Computed values

Calculations on Rb$_{5}$SbO$_{5}$ in No. 5 with r2SCAN shifted to the HSE06 gap yield an index of refraction along b at a wavelength of 589 nm of 1.70, a 589 nm refractive index along an indicatrix axis inclined at 29° to a of 1.78 and a refractive index at 589 nm at 49° to the c axis of 1.81.